Crystal, Case, Method, Smallest interatomic distance between non-bonded adsorbate Mo and surface Cl atoms [angstrom], "Largest Mo-O bond length change, adsorbed minus free molecule [angstrom]", "Largest Mo-Cl bond length change, adsorbed minus free molecule [angstrom]"
"MoO2Cl2 adsorbed on Cl-terminated Ge(111), with one Cl on each top Ge atom", associative (non-dissociative) adsorption at 0.80 nm⁻², r2SCAN+rVV10, 4.16, 0.002, 0.001